First-principles data

Task: estimate the PBEsol result for Cu2Sb-type manganese aluminum germanide (100) (3.8 Å thin film).
Answer: magnetization M 1.00 μB per atom

Task: estimate the r2SCAN result for triclinic Cu3Au2Pt2 (space group P-1).
Answer: DOS within ~0.4 eV of EF 0.402 states/eV per atom